We ran r²SCAN on r²SCAN+rVV10 geometries on the adsorbed product of the step O-H* + O-TiI3* → (O)2TiI2* + HI (earlier: TiI4 binds at O-H and loses I as HI) on amorphous SiO2 surface with OH at an areal density of 4.1 nm⁻² (coverage 0.69 per nm²) (remark: one small patch, and a learned potential made the glass; the surface is metastable, as it has a lower form; the product may have lower forms) and found that its adsorption-induced vacuum level shift ΔE_vac (relative to the surface without adsorbate) is 0.05 eV.
We ran r²SCAN on r²SCAN+rVV10 geometries on the adsorbed product of the step O-H* + Ta(NtBu)(NEt2)3 → O-Ta(NtBu)(NEt2)2* + HNEt2 on hydroxylated (0001) surface of α-Al2O3 with a bridging OH density of 15.3 nm⁻² (coverage 0.73 per nm²) (remark: the product may have lower forms) and found that its adsorption-induced vacuum level shift ΔE_vac (relative to the surface without adsorbate) is 0.51 eV.
When intact adsorbed HCOOH on hydroxylated monoclinic HfO2(-111), with 2.3 terminal OH, 2.3 bridging OH and 2.3 H2O per nm² (coverage 0.76 per nm²) is calculated with r²SCAN on r²SCAN+rVV10 geometries (remark: at best metastable, as a reacted form is lower), the adsorption-induced vacuum level shift ΔE_vac (relative to the surface without adsorbate) is -0.20 eV.
We ran r²SCAN on r²SCAN+rVV10 geometries on reacted NH (turned into NH2 (with H from the slab, on Si)) on Si0.5Ge0.5(100)-(2×1), with one H on each dimer atom (coverage 0.82 per nm²) (remark: one random arrangement of the alloy; other products may be lower) and found that its adsorption-induced vacuum level shift ΔE_vac (relative to the surface without adsorbate) is -0.30 eV.